According to SOGGA, the (11$\bar{2}$0) face of Ir$_{2}$RhCo$_{3}$ (P3m1, trigonal) (7.9 Å thick film) has a work function of 4.6 eV.

According to PBEsol+D3(BJ), an arsenic dopant on a tellurium site in Be$_{3}$ZnTe$_{4}$ (P$\bar{4}$3m, cubic) (1 in every 32 substituted) (remark: doubtful: it includes the strain energy of another functional's geometry) has a substitutional energy of 1.1 eV.

According to TPSS, hexagonal Mn3Ge (P63/mmc) has an electronic DOS in a window of about ±0.4 eV centered on the Fermi energy of 0.925 states/eV per atom, a degree of spin polarisation around E$_{F}$ of -19.89 % and a largest atomic spin magnetic moment of 3.071 μB. Experiment gives Mn3Ge (P63/mmc) an ordered moment of 2.4 μB (D0_19, for Mn, 77 K, composition Mn3.4Ge).

At the rev-vdW-DF2 level, Sc$_{2}$Co$_{3}$In (P6$_{3}$/mmc, hexagonal) shows an electronic DOS in a window of about ±0.4 eV centered on the Fermi energy of 1.156 states/eV per atom, a degree of spin polarisation around E$_{F}$ of -28.33 % and a largest atomic spin magnetic moment of 0.495 μB.

According to HISS, the (110) face of Cs$_{2}$NaFeCl$_{6}$ double perovskite (10.9 Å thick film) has an electron affinity (EA) of 4.6 eV.

At the HISS level, the (110) surface of TaFe (Pm-3m) (10.7 Å film) (remark: doubtful) shows a work function of 4.4 eV.

According to LDA, an indium dopant on a mercury site (next to 1 S and 3 Se) in Hg$_{3}$SSe$_{2}$ (Cm, monoclinic) (1 in every 18 substituted) (remark: doubtful: it includes the strain energy of another functional's geometry) has a substitutional energy of -0.4 eV.

According to HSE06, the (110) surface of Co4NiAl5 (P4/mmm) (4.0 Å film) has a calculated VBM–CBM gap of 0.0 eV.

According to HSE06, ScHfN$_{2}$ (R$\bar{3}$m, rhombohedral) (remark: doubtful: it includes the strain energy of another functional's geometry) has an E$_{form}$ of -2.0 eV/atom.

At the GGA-PBEsol level, an aluminum dopant on a gallium site in Pd$_{5}$GaP (P4/mmm, tetragonal) (1 in every 4 substituted) shows an electronic DOS in a window of about ±0.4 eV centered on the Fermi energy of 0.178 states/eV per atom.

According to optPBE-vdW, a neutral hafnium-site vacancy (11-fold site) in Hf$_{2}$Ge (P$\bar{6}$2m, hexagonal) (supercell size: 27 atoms, chemical potential limit: Ge-rich) (remark: doubtful: it includes the strain energy of another functional's geometry) has an energy of formation of 2.4 eV.

At the r²SCAN+rVV10 level, a manganese dopant on a scandium site (site 2 of 2) in Y$_{2}$Sc$_{2}$GaN$_{5}$ (R3m, rhombohedral) (1 in every 6 substituted) (remark: doubtful: it includes the strain energy of another functional's geometry) shows a substitutional energy of 4.0 eV.